First-principles data

## NaAgGa$_{2}$Br$_{8}$ (space group Amm2, #38)
DFT-LDA results
remark: doubtful: the cell isn't fully relaxed
mixing enthalpy with respect to Cmcm NaGaBr$_{4}$ and Cmcm AgGaBr$_{4}$: 4.973 meV per atom